Simulation summary

Within DFT-PBE, monoclinic Pb8S2Se3Te3 (space group Pm) is found to have a mean electron effective mass of 0.51 m_e. ScTaCl8 (space group P2) (+6.75% shear strain between [010] and [100]) was studied in GLLB-SC, where its mean electron effective mass equals 3.27 m_e. Within PET-OMat-S (machine-learned potential), GeAs2S2Te2 (space group Imm2) is found to have a volume of 27.4 Å³/atom. Within PET-OMat-S (machine-learned potential), orthorhombic MnFe2Pt4Ni5 (space group Pmmm) is found to have a lowest optical phonon at the zone centre (negative if imaginary) of 72.37 cm⁻¹.